Q: What does HSE06 hybrid DFT give for the Zr-Ir-Zn-In compound ZrIrZnIn [F$\bar{4}$3m, #216] (+1% uniaxial strain along [110])?
A: The energy relative to the unstrained cell is 0.266 meV/atom and the uniaxial stress, positive in tension is 0.534 GPa.

Q: What does WC give for the titanium tungsten molybdenum carbide TiW$_2$Mo$_2$C$_5$ [P3m1, #156]?
A: The magnetic moment is 0.05 μB/atom.

Task: estimate the r2SCAN+rVV10 result for ordered Ta$_{0.25}$Nb$_{0.75}$N [Cm, #8].
Answer: electron effective mass 0.49 m_e

Task: estimate the r2SCAN meta-GGA result for the gold tin bismuth antimonide Au$_3$Sn$_6$BiSb$_2$ [C2/m, #12].
Answer: volume 26.1 Å³/atom